## hexagonal Mn3 Pt2 W3 (P6̄m2, No. 187), ε_biax = +3% in the (112̄0) plane, all other strains zero
DFT-PBE results
N(E) within ~0.2 eV of EF: 0.983 states/eV per atom
strain energy: 45.12 meV/atom
average of the two in-plane principal stresses (tension taken as positive): 15.58 GPa

## trigonal Hf2 Se1 Te3 (P3m1, No. 156)
r2SCAN+rVV10 results
N(E) within ~0.2 eV of EF: 0.173 states/eV per atom

## cubic Si1 Ta1 (Fm3̄m, No. 225)
optB88-vdW results
N(E) within ~0.2 eV of EF: 0.585 states/eV per atom
average Fermi velocity: 6.459 10⁵ m/s
GH: 73.06 GPa
Young's modulus (Voigt–Reuss–Hill average): 190.0 GPa
stiffness matrix element C11: 385.8 GPa
stiffness matrix element C12: 44.97 GPa

## MoRe3 (P-6m2)
DFT-PBE results
N(E) within ~0.2 eV of EF: 1.039 states/eV per atom
average Fermi velocity: 3.985 10⁵ m/s
total energy with respect to the Pmm2 structure: -5.15 meV/atom

## rammelsbergite (NiAs2) (Pnnm)
DFT-PBE results
N(E) within ~0.2 eV of EF: 0.400 states/eV per atom

## eta-Cu2In (P63/mmc)
DFT-PBE results
N(E) within ~0.2 eV of EF: 0.198 states/eV per atom

## hexagonal Ge1 La1 Pb1 (P6̄m2, No. 187)
WC results
N(E) within ~0.2 eV of EF: 0.619 states/eV per atom
average Fermi velocity: 5.252 10⁵ m/s

## WReO6, sheet
DFT-r2SCAN results
remark: doubtful
N(E) within ~0.2 eV of EF: 0.204 states/eV per atom

## HfAg3C (Pm-3m)
DFT-PBEsol results
N(E) within ~0.2 eV of EF: 0.934 states/eV per atom

## hexagonal Cr1 Ga1 P1 (P6̄2m, No. 189)
DFT (LDA) results
N(E) within ~0.2 eV of EF: 0.830 states/eV per atom
maximum local spin moment: 0.000 μ_B

## tetragonal Co1 Ni1 Si4 (P4/mmm, No. 123)
DFT-r2SCAN results
N(E) within ~0.2 eV of EF: 0.176 states/eV per atom

## hexagonal Cu4 Mg1 Sn1 (P6̄m2, No. 187), 10 GPa
DFT-PBEsol results
N(E) within ~0.2 eV of EF: 0.152 states/eV per atom